Computed values

| formula | case | theory | remark | core-level Si 2p3/2 binding energy (from the vacuum level of the adsorbate-free surface, calibrated to one measured line) [eV] | core-level Si 2p3/2 binding-energy shift (relative to the substrate's own line) [eV] |
|---|---|---|---|---|---|
| clean Si(100)-p(2×2) surface with asymmetric dimers | surface Si atom (bonded to 3 Si, and to Sn of the adsorbate; 0.3 Å below the adsorbate-free surface's top heavy atom) beside reacted SnCl4 (split into Cl2Sn (on Si) and 2 × Cl (on Si)), 0.85 nm⁻² coverage | PBEsol ΔSCF on r2SCAN+rVV10 geometries | its lab check passed, but had no case like this; other products may be lower | 104.47 | 0.13 |